Calculations on a Fe-for-Mg substitution (Fe$_{Mg}$) in wurtzite-derived MgGeN$_2$ with r2SCAN with HSE06 band edges yield a zero-phonon transition energy for hole capture by the q = 0 defect of 2.26 eV, a Franck–Condon shift for hole capture at charge 0 of 0.46 eV, a mean phonon energy of the q → q + 1 hole-capture transition with q = 0 of 74 meV, a lower bound on the HR factor for hole capture at charge 0 of 6.1, a classical barrier for nonradiative hole capture in charge state 0 of 1.78 eV and a luminescence peak if a centre of charge 0 captures a hole radiatively of 1.80 eV.

With r2SCAN with HSE06 band edges, we obtain for N on O's site in GaO (P41212) (remark: further charges may be stable) a ZPL (e⁻ capture at q = 0) of 3.19 eV, a lattice relaxation energy for electron capture by the 0 charge state of 0.78 eV, a mean phonon energy ħω for electron capture at q = 0 of 47 meV, a S (Huang–Rhys, lower bound) for e⁻ capture at q = 0 of 16.4, a classical CC-diagram barrier to nonradiative electron trapping by a defect of charge 0 of 1.87 eV and a vertical emission energy for radiative electron capture by the 0 state of 2.41 eV.